Calculated properties

PtAgNi2Al4 (space group Amm2)
functional: r²SCAN
density: 8.134 g/cm³
mean distance to the nearest neighbour: 2.556 Å
lattice constant a: 2.880 Å
lattice constant b: 6.307 Å
lattice constant c: 11.88 Å
mean distance from the Ag site to its 8 nearest neighbours: 2.739 Å

CaAg2Si2 (space group I4/mmm), (100) in-plane biaxial strain of +2.4%
functional: vdW-DF-C09
density of states within about 0.2 eV of the Fermi level: 0.295 states/eV per atom
energy relative to the unstrained cell: 10.96 meV/atom
mean in-plane stress, positive in tension: 3.628 GPa

Zr5SnN8 (space group F-43m)
functional: PBEsol
formation energy: -1.33 eV per atom

Lu3In5 (space group Cmmm)
functional: HSE06
volume: 24.7 Å³ per atom

MgPbP2 (space group I-42d), under uniaxial strain of +1.6% in the [001] direction
functional: HSE06
computed smallest direct gap: 1.122 eV
hole mass (harmonic mean over directions): 0.239 m_e
median energy of the optical transitions: 4.094 eV
energy relative to the unstrained cell: 0.975 meV/atom
uniaxial stress, positive in tension: 0.771 GPa

SrMgYTaO6 (space group F-43m)
functional: SevenNet-l3i5 (machine-learned potential)
remark: without LO-TO splitting
highest zone-center phonon frequency: 847 cm⁻¹

VMoNbS6 (space group Cm)
functional: PBEsol+DMFT
largest lasting moment of a d shell in the paramagnet: 0.319 μB
largest instantaneous moment of a d shell: 1.786 μB
mass enhancement of the quasiparticles: 1.201

beta-O (space group R-3m), at 1 GPa
functional: LDA
largest spin moment on one atom: 0.625 μB